Simulation summary

Formula	Space group	Case	Method	Remark	Result
Ge(100)-(2×1) surface made up of H–Ge–Ge–OH dimers with all OH groups on one side of the row	-	band of the Ge-O stretch of O bonded to Ge and Hf (mixed with the Hf-O stretch of O bonded to Ge and Hf; the higher in wavenumber of 2 such; one mode per cell) at the reacting site after the step O-H* + Hf(NMe2)4 → O-Hf(NMe2)3* + HNMe2, in-plane cell area of 1.3 nm²	rev-vdW-DF2	not checked against measurements; the product may have lower forms	per-cell infrared absorption intensity for light polarized normal to the surface 220 km/mol
bare Pt(111) slab	-	reaction MoCp2H2 → MoH2(C5H5)* + C5H5* (MoCp2H2 = bis(cyclopentadienyl)dihydridomolybdenum), 1.07 nm² slab cell, gas phase at 10 Pa	transition-state theory on rev-vdW-DF2//r²SCAN+rVV10	this method missed its lab check on sticking probabilities; a higher saddle may lie on the way; its electronic state is in doubt; the path was followed in a higher electronic state	log k_b (base 10, backward reaction, s⁻¹) at 250 °C 5.8; log10 of the probability of reaction per gas-surface collision at 250 °C 0.0
Mn segregated at the Σ5 (310)[001] symmetric tilt grain boundary in bcc Mo	-	replacing the most tightly squeezed molybdenum atom, one solute atom for every 0.78 nm²	r2SCAN meta-GGA	this method missed its lab check	segregation energy ΔE_seg from a bulk Mo substitutional site (negative if bound) 0.08 eV
amorphous InGaZnO₄ (a-InGaZnO₄)	-	O atom (neighbours Ga at 1.80 Å (which has 4 O), Zn at 1.93 Å (4 O), In at 2.09 Å (5 O)), 1 eV broadening applied, energies calibrated with the experimental ZnO peak, for defect-free quenched realization 1 after reorganising to a lower-energy structure	r²SCAN with a full core hole	such values missed their lab check; a learned potential made the glass	O K-edge XANES onset energy at σ = 0.25 Mb 531.89 eV; intensity-weighted mean energy of the O K-edge absorption (528–548 eV) 538.69 eV; X-ray absorption peak energy E_p (O K edge, 1st of 3 peaks) 535.0 eV; O K-edge absorption peak energy (2nd of 3 peaks) 537.8 eV; energy position of peak 3 of 3 in the O K-edge absorption spectrum 545.3 eV
amorphous Si3N4 with 4.3 NH2 and 4.3 NH per nm²	-	reaction N-H* + MoCl5 → N-MoCl4* + HCl at a full inhibitor layer of acetylacetone (enol) (bound by Hacac + NH2* → C5H7O2* + NH3; 3.4 per nm²), less one molecule per cell,, 1.16 nm² cell	HSE06-D3(BJ)//r²SCAN+rVV10	not checked against measurements; its edge-sharing tetrahedra may be unusually reactive; one patch of a glass that a learned potential made; the slab has a lower form	ΔE_rxn (separated reactants → separated products) -0.70 eV
Σ27 (552)[1-10] symmetric tilt grain boundary in fcc Cu	-	-	r2SCAN meta-GGA	-	radius of the largest empty sphere, measured to the nearest atom center 2.00 Å
an adlayer of NH2 on Si-terminated Mo5Si3(110)	-	1.01 nm² cell	r²SCAN+rVV10//rev-vdW-DF2	not checked against measurements	average formation energy per adsorbate at a coverage of 1.0 nm⁻², relative to gas-phase NH₃ and H₂ -1.29 eV; average formation energy per adsorbate at a coverage of 4.0 nm⁻², relative to gas-phase NH₃ and H₂ -1.04 eV; average formation energy per adsorbate at a coverage of 6.0 nm⁻², relative to gas-phase NH₃ and H₂ -0.86 eV; average formation energy per adsorbate at a coverage of 8.0 nm⁻², relative to gas-phase NH₃ and H₂ -0.67 eV; average formation energy per adsorbate at a coverage of 14.9 nm⁻², relative to gas-phase NH₃ and H₂ -0.06 eV
wurtzite Al0.75Sc0.25N with Hf on 12.5% of the cation sites and compensating vacancies on 4.17% of the cation sites	-	stress-free, one quasi-random Al28Sc12Hf6N48 cell, single domain	r2SCAN meta-GGA	not checked against measurements	stiffness coefficient C11 285 GPa; stiffness coefficient C12 156 GPa; stiffness coefficient C13 123 GPa; stiffness coefficient C33 194 GPa; stiffness coefficient C44 111 GPa
ordered Hf₀.₅Zr₀.₅O₂	Pc	fluorine-on-oxygen substitution next to hydrogen in an interstitial position, polar orthorhombic phase, Hf and Zr in alternate (001) planes, charge -2, on the O site with 2 Zr at 2.04 to 2.16 Å and 1 Hf at 2.13 Å, atom: F with 1 Hf at 2.18 Å, 2 Zr at 2.24 to 2.33 Å and 5 O at 2.52 to 2.72 Å, part of the defect	HSE06 ΔSCF on r²SCAN geometries	such values missed their lab check, which had only other elements	F 1s core-level binding energy shift relative to substitutional F on the O site in charge state +1 -0.87 eV
Zr-doped InGaZnO₄ (R3m, 11.1% of Zn sites substituted, 1.4×10²¹ cm⁻³)	-	Ga and Zn on separate crystal planes, periodically arranged neutral dopants, cell fixed to the undoped r2SCAN one, spin-orbit interaction omitted	TASK on r²SCAN geometries	not checked against measurements	electron Fermi energy (E_F − E_c) from the unperturbed host band structure at the same carrier concentration 1.793 eV; electronic density of states at E_F from the undoped band structure, rigidly filled with the same number of conduction electrons 3.1e+21 per eV per cm³
oxygen vacancy near the a-SiO₂/a-InGaZnO₄ interface	-	a-SiO₂ side, 0.1 Å from interface 2, local coordination 2 In + 1 Si	TASK	one site in one model; a metastable level in HSE06; the same calculation in HSE06 missed its lab check	thermodynamic transition level ε(+1/0) relative to the valence band maximum of amorphous InGaZnO₄ 0.21 eV
gas-phase dissociative electron attachment e⁻ + AlBr3(SMe2) → AlBr2(SMe2)⁻ + Br	-	-	ωB97M-V//ωB97X-D3(BJ)	not checked against measurements	minimum energy thermochemically required for the reaction at 0 K 2.54 eV
reaction Ir(EtCp)(CO)2(g) + 1/2 O3(g) → Ir(s) + cyclo[C(CHCH3)CHCHCHCH](g) + 2 CO(g) + 1/2 O2(g) + 1/2 H2O(g)	-	-	rev-vdW-DF2	this method missed its lab check, putting depositions too far uphill	electronic contribution to the reaction energy 0.50 eV; Gibbs free energy of reaction at 200 °C and 1 bar partial pressure of each gas -1.49 eV; Gibbs free energy of reaction at 300 °C and 1 bar partial pressure of each gas -1.87 eV; Gibbs free energy of reaction at 400 °C and 1 bar partial pressure of each gas -2.24 eV
extra Ga atom in OSG (SiCOH) in which one quarter of the bridges are CH₂	-	q = 0, ensemble mean over amorphous models, lowest-energy site in each	PBEsol on r²SCAN geometries	not checked against measurements; the glass is a bond-switching model	formation energy with μ_Ga = E(bulk Ga) 2.65 eV; E_sol (ref. free Ga atom) -0.41 eV
gas-phase reaction H2O + cyclo[NHSiH2NHSiH2] → NH2SiH2NHSiH2OH	-	second reactant: a molecular model of a silazane ring of two Si; surface modeled: silicon nitride	transition-state theory with Eckart tunneling on ωB97M-V//ωB97X-D3(BJ)	not checked against measurements; a structure keeps a stray imaginary mode	log10 of the ratio of reaction rate to collision rate at 100 °C in the high-pressure limit -12.2; log10 of the ratio of reaction rate to collision rate at 200 °C in the high-pressure limit -10.6; log10 of the ratio of reaction rate to collision rate at 300 °C in the high-pressure limit -9.5; log10 of the ratio of reaction rate to collision rate at 400 °C in the high-pressure limit -8.7
extra Na atom in amorphous SiOₓ with x = 1.5	-	q = +1 e, averaged over the simulation cells	HSE06 on r²SCAN geometries	not checked against measurements; the glass is a bond-switching model	E_m (10 Å, from lowest-energy site) 0.43 eV